Simulation summary

crystal & system & theory & result \\
\hline
otherwise clean Si(001)-2×1 & band of the Ge-H stretch of GeH bonded to three Si (one mode per cell) at the reacting site before the step Cl* + H* → HCl(g) (at neighbouring atoms of two dimers in one row (Ge-Cl and Ge-H)), 2.4 nm² cell & PBEsol & mean length of the bonds involved in the stretch 1.540 Å \\
α-cristobalite SiO2(101) with 4.9 single silanols per nm² & band of the Hf-O stretch of OH bonded to Hf (mixed with the bend of OH bonded to Hf; the 2nd highest in wavenumber of 3 such; one mode per cell) at the reacting site before the step Hf-O-H* + ZrCl4 → Hf-O-ZrCl3* + HCl (earlier: HfCl4 binds at O-H and loses Cl as HCl, then H2O replaces the grafted group's Cl with OH, releasing HCl (three times)), 1.6 nm² cell & rev-vdW-DF2 & mean length of the bonds involved in the stretch 1.995 Å \\
β-Si$_{3}$N$_{4}$(0001) covered with NH$_{2}$ (6.0 nm⁻²) and NH (6.0 nm⁻²) & band of the antisymmetric N-H stretch of NH2 bonded to Si (one mode per cell) at the reacting site before the step N-MoF5* + N2H4 → N-MoF4(NHNH2)* + HF (earlier: MoF6 binds at N-H and loses F as HF; one surface proton had also moved), lateral cell size 1.5 nm² & r2SCAN+rVV10 & mean length of the bonds involved in the stretch 1.012 Å; axial component of the bond's Cartesian interatomic force constant 41.8 eV/Å² \\